Calculated properties

transition-state theory on ωB97M-V//r2SCAN+rVV10 predicts that tricarbonyl(trimethylenemethane)ruthenium adsorbed on a full inhibitor layer of acetylacetone (enol) (bound by Hacac + OH* → C5H7O2* + H2O; 3.6 per nm²), less one molecule per cell, on amorphous Al2O3 with 7.2 OH/nm² (1.11 nm² cell, gas at 10 Pa) (remark: not checked against measurements; one patch of a glass that a learned potential made; the slab has a lower form; with estimated vibrations) has a log10 of the equilibrium fractional coverage by the intact molecule, ignoring reactions (250 °C) of -9.4.

CCSD(T)//ωB97X-D3(BJ) predicts that gaseous IrOBr2 (name: dibromooxoiridium) (remark: not checked against measurements) has a vertical ionization energy of 9.24 eV, an adiabatic ionization energy of 9.20 eV, a vertical electron affinity of 2.46 eV, an adiabatic electron affinity of 2.84 eV and an anion vertical detachment energy of 3.23 eV.

ωB97X-D3(BJ) gives the reactant complex of the gas-phase abstraction RuCl4 + H → RuCl3 + HCl (doublet) (remark: a ground state's spin is unsure; spin-contaminated) an entropy at 298 K and 1 bar relative to the separated reactants of -93.6 J/(mol K).

DFT (PBEsol) predicts that tin-doped Hf0.5Zr0.5O2 in the polar Pca2_1 phase, Sn on 6.25% of cation sites (stress-free, one quasi-random Hf15Zr15Sn2O64 cell) (remark: not checked against measurements) has a mean optical permittivity of 5.32.

scalar-relativistic LDA predicts that the lanthanum–thallium neutral-atom pair in isolation (lowest electronic state found, relative to the separate atoms) (remark: not checked against measurements) has an interaction energy (0.9 Å apart) of 578.3 eV, an interaction energy (1 Å apart) of 364.0 eV and an interaction energy (1.1 Å apart) of 232.3 eV.

r2SCAN+rVV10 predicts that originally unterminated anatase TiO2(101) in which 3.4 oxygen atoms per nm² have each been exchanged for 2 chlorine (1.16 nm² cell) (remark: from a provisional projection) has a mean Cl-Ti ICOHP (added Cl bonded to 2 Ti) of -2.90 eV and a mean Cl-Ti bond order ICOBI (added Cl bonded to 2 Ti) of 0.51.

HSE06-D3//r2SCAN+rVV10 predicts that ClF3 adsorbed on Si(100)-(2×1), with one Cl on each dimer atom (coverage 0.85 per nm², reacted: split into Cl (on Si) and 3 × F (on Si), 3 Cl-F bonds opened) (remark: not checked against measurements; other products may be lower) has a reactive adsorption energy from the gas (negative if exothermic) of -10.26 eV.

optB88-vdW//rev-vdW-DF2 gives CH3C(ads) → CH2C(ads) + H(ads) on Si-terminated Mo5Si3(110) (remark: not checked against measurements) a reaction energy (each species adsorbed separately) of 0.05 eV.